We ran ωB97M-V//r²SCAN+rVV10 on bis(hexafluoroacetylacetonato)palladium adsorbed on α-cristobalite SiO2(101) with 4.9 single silanols per nm² (coverage 0.61 × 10¹⁴ cm⁻², molecular state) (remark: the same calculation in r2SCAN+rVV10 missed its lab check) and found that its adsorption energy E_ads (negative = exothermic) is -1.27 eV.
We ran HSE on V_O–2H complex in low-density a-InGaZnO4 (4.75 g/cm³) (site-averaged, EF at the CBM, relative to ½O2 and ½H2) (remark: a learned potential made the glass; not checked against measurements) and found that its charged-state formation energy (q = +2) is 3.24 eV and its charged-state formation energy (q = 0) is 3.58 eV.
We ran transition-state theory on optB88-vdW//r²SCAN+rVV10 on the reaction [C6H5O]* + MoO2Cl2 → Cl* + [C6H5O]MoO2Cl at a full inhibitor layer of phenol (bound by phenol → C6H5O* + H*; 1.7 per nm²) on a-Si3N4 with an areal density of 4.3 per nm² for NH2 and 4.3 per nm² for NH (at a gas pressure of 10 Pa, in a 1.16 nm² simulation cell) (remark: not checked against measurements; its edge-sharing tetrahedra may be unusually reactive; one patch of a glass that a learned potential made; the slab has a lower form; with estimated vibrations) and found that its log10(net TOF / s⁻¹) at 250 °C, without competing reactions is -6.9, its log10(net TOF / s⁻¹) at 400 °C, without competing reactions is -5.0 and its log10(net TOF / s⁻¹) at 550 °C, without competing reactions is -4.1.
We ran HSE06-D3(BJ)//r²SCAN+rVV10 on the reaction H* + H* → H2(g) (recombinative desorption) with one atom from each of two neighbouring top atoms that aren't dimerised (SiH-H and SiH-H) on hydrogen-covered silicon (001)-2×1 surface with its in-plane lattice parameter changed by −1.5% (2.29 nm² surface cell) (remark: r2SCAN+rVV10 missed its lab check on barriers; a lower path may exist) and found that its activation energy Ea is 2.64 eV and its activation energy of the reverse reaction starting from the adsorbed products is 2.50 eV.
When a C atom (bonded to H, 2 C and Ru; one of 5 alike) of intact adsorbed Ru(EtCp)2 on bare Ru(0001) (coverage 0.99 per nm²) is calculated with r²SCAN ΔSCF on r²SCAN+rVV10 geometries (remark: its lab check passed, but had no case like this; at best metastable, as a reacted form is lower; the hole is probably overscreened in this small cell; a charge-transfer final state, so the main line may lie higher), the C 1s XPS peak position on a Fermi-referenced binding-energy scale calibrated with one measured line is 285.28 eV.
When a free-standing (110) film of 8 cation layers cut from tetragonal (P42/nmc) HfO2 (indexed on a 3.6 × 3.6 × 5.2 Å cell, with 2 H2O taken up on each face per 26 Å² cell) is calculated with PBEsol on r²SCAN+rVV10 geometries (remark: the same calculation in r2SCAN+rVV10 missed its lab check; it may have no barrier to the lower form; only metastable), the surface formation energy (mean of both faces, relative to the crystal and free H2O at 0 K) is -0.33 J m-2 and the mean H2O uptake energy per molecule, relative to the adsorbate-free film (negative if downhill) is -1.728 eV.
We ran optB88-vdW//r²SCAN+rVV10 on the reaction MoCp2H2 → MoH(C5H5)2* + H* (MoCp2H2 = bis(cyclopentadienyl)dihydridomolybdenum) at a full inhibitor layer of acetylacetone (enol) (bound by Hacac → C5H7O2* + ½ H2; 3.3 per nm²) on clean Mo(110) (1.54 nm² supercell) (remark: not checked against measurements; a structure isn't fully relaxed; the top may be a constrained point on the way into the layer) and found that its apparent activation energy relative to the separated reactants is 5.24 eV and its inhibitor-induced shift in transition-state energy (inhibited minus uninhibited surface, each at its best site) is 7.99 eV.